Calculated properties

formula & space group & system & method & result \\
\hline
Ca$_2$Cu$_4$ZnGe$_3$ & P$\bar{4}$m2 & neutral $\mathrm{Va_{Cu}}$ center (site 2 of 3), 30-site supercell & LDA & near-Fermi-level density of states (DOS, window half-width ≈ 0.4 eV) 0.418 states/eV per atom \\
Sc$_4$AgZn & P4/mmm & $\mathrm{Al_{Zn}}$ center, 1 in every 4 substituted & GAM & near-Fermi-level density of states (DOS, window half-width ≈ 0.4 eV) 1.360 states/eV per atom \\
D022 VPd$_3$ & I4/mmm & $\mathrm{Nb_{V}}$ center, 1 in every 8 substituted & r²SCAN & near-Fermi-level density of states (DOS, window half-width ≈ 0.4 eV) 0.827 states/eV per atom; spin polarization around the Fermi energy 35.40 %; maximum spin magnetic moment on a single atom 1.603 Bohr magnetons \\
ZrAuGa$_2$ & P4/mmm & - & r2SCAN+SOC & near-Fermi-level density of states (DOS, window half-width ≈ 0.4 eV) 0.363 states/eV per atom \\
Ca$_2$AgIn$_8$ & P4/mmm & - & PBEsol & near-Fermi-level density of states (DOS, window half-width ≈ 0.4 eV) 0.435 states/eV per atom \\
Ti6VMoC4 & R3m & neutral Ti vacancy (site 1 of 2), 24-atom cell & HSE06 & near-Fermi-level density of states (DOS, window half-width ≈ 0.4 eV) 0.425 states/eV per atom \\
Ti$_3$Ru$_2$Sn$_3$ & P$\bar{6}$2m & neutral $\mathrm{Sn_{Ru}}$ center, 24-site supercell & r²SCAN & near-Fermi-level density of states (DOS, window half-width ≈ 0.4 eV) 0.600 states/eV per atom \\
CrSnO$_2$ & R$\bar{3}$m & neutral $\mathrm{Va_{Cr}}$ center, 28-site supercell & MS-PBEl & near-Fermi-level density of states (DOS, window half-width ≈ 0.4 eV) 0.282 states/eV per atom; spin polarization around the Fermi energy 63.78 %; total spin magnetic moment of the cell 16.1 Bohr magnetons; maximum spin magnetic moment on a single atom 2.710 Bohr magnetons \\
Nb2AlC MAX phase & P63/mmc & Cd substituting for Al, 12.5% Cd & PBEsol & near-Fermi-level density of states (DOS, window half-width ≈ 0.4 eV) 0.383 states/eV per atom \\
CaLa$_2$Zn$_3$ & P4/mmm & $\mathrm{Li_{Zn}}$ center (next to 4 Ca and 4 La), 1 in every 12 substituted & r2SCAN+SOC & near-Fermi-level density of states (DOS, window half-width ≈ 0.4 eV) 0.774 states/eV per atom \\
WRh$_2$ & P2$_1$/m & - & WC & near-Fermi-level density of states (DOS, window half-width ≈ 0.4 eV) 0.724 states/eV per atom \\
B2 RuAl & - & $\mathrm{Pd_{Ru}}$ center, 1 in every 16 substituted & r²SCAN & near-Fermi-level density of states (DOS, window half-width ≈ 0.4 eV) 0.686 states/eV per atom \\
KNaCd₂BiSb & Cm, #8 & - & OFR2 & near-Fermi-level density of states (DOS, window half-width ≈ 0.4 eV) 0.101 states/eV per atom \\
Cu3AsSe4 & I-42m & Ir substituting for Cu (site 2 of 2), 1 in 12 & HSE06 & near-Fermi-level density of states (DOS, window half-width ≈ 0.4 eV) 0.198 states/eV per atom \\
Pd$_2$Ni$_3$ & Pm & - & PBEsol & near-Fermi-level density of states (DOS, window half-width ≈ 0.4 eV) 1.483 states/eV per atom; spin polarization around the Fermi energy -60.61 %; maximum spin magnetic moment on a single atom 0.788 Bohr magnetons \\
UOs2Si2 & Fmmm & Bi substituting for Si, 1 in 16 & PBEsol & near-Fermi-level density of states (DOS, window half-width ≈ 0.4 eV) 1.240 states/eV per atom; spin polarization around the Fermi energy 2.90 %; total spin magnetic moment of the cell 0.125 Bohr magnetons; maximum spin magnetic moment on a single atom 1.595 Bohr magnetons \\
SnTi2Se6 & P-31m & - & r2SCAN+D3(BJ) & near-Fermi-level density of states (DOS, window half-width ≈ 0.4 eV) 0.262 states/eV per atom; G$_{Hill}$ 19.77 GPa; VRH-averaged elastic modulus E 50.25 GPa; second-order elastic constant C$_{11}$ 102.6 GPa; second-order elastic constant C$_{12}$ 36.20 GPa; second-order elastic constant C$_{13}$ 18.03 GPa \\
Ti2WTa2C5 & R3m & - & r2SCAN+rVV10+SOC & near-Fermi-level density of states (DOS, window half-width ≈ 0.4 eV) 0.296 states/eV per atom \\
Co3Al3Si & R-3m & neutral Si interstitial, 28-atom cell & PBEsol & near-Fermi-level density of states (DOS, window half-width ≈ 0.4 eV) 0.581 states/eV per atom; maximum spin magnetic moment on a single atom 0.000 Bohr magnetons \\
ZrTi2Mo & P4/mmm & - & r²SCAN & near-Fermi-level density of states (DOS, window half-width ≈ 0.4 eV) 1.391 states/eV per atom \\
CaPd6In6 & C2/m & neutral Pd vacancy (site 2 of 2), 26-atom cell & HSEsol & near-Fermi-level density of states (DOS, window half-width ≈ 0.4 eV) 0.394 states/eV per atom \\
Mg15Sb & P-6m2 & - & PBEsol & near-Fermi-level density of states (DOS, window half-width ≈ 0.4 eV) 0.411 states/eV per atom \\
Fe$_3$Pd$_4$Ni & C2/m & - & TM & near-Fermi-level density of states (DOS, window half-width ≈ 0.4 eV) 0.801 states/eV per atom; spin polarization around the Fermi energy -60.87 %; maximum spin magnetic moment on a single atom 3.213 Bohr magnetons \\
TaSi$_2$ & P3$_1$12 & $\mathrm{Sn_{Si}}$ center, 1 in every 18 substituted & PBEsol & near-Fermi-level density of states (DOS, window half-width ≈ 0.4 eV) 0.311 states/eV per atom \\